Simulation summary

| Compound | Symmetry | Functional | Remark | Average electron effective mass [m0] |
|---|---|---|---|---|
| BiSeO | I4/mmm | optB88-vdW | doubtful | 0.27 |
| ordered Mg₀.₄Zn₀.₄Cd₀.₂S | Cm | PBEsol+D3(BJ) | - | 0.19 |
| Pb3Zn2S5 | R3m | rVV10 | - | 0.23 |
| Sc2ZnGeN4 | I-4 | r²SCAN+D3(BJ)-ATM | - | 1.27 |
| PbZnSe₂ | Pmn2₁ | hybrid DFT (HSE06) | - | 0.45 |
| In5Sb3Se3 | Pmm2 | DFT (r2SCAN) | doubtful: the gap is so narrow that the bands may be inverted | 0.07 |
| ordered Ba₀.₅Sr₀.₅CaOS | P3m1 | MVS | - | 0.42 |
| ordered Ga₀.₈Al₀.₂P | Imm2 | DFT (PBEsol) | doubtful | 0.36 |
| Li₂ZnSiSe₂S₂ | C2 | DFT (r2SCAN) | - | 0.50 |
| PbZn₄Te₂Se₃ | Cm | DFT (r2SCAN) | - | 0.82 |
| BaCaGe4Se10 | P1 | TM | - | 0.40 |
| ordered BeZn₂SeTe₀.₅S₁.₅ | Cm | DFT (r2SCAN) | - | 0.21 |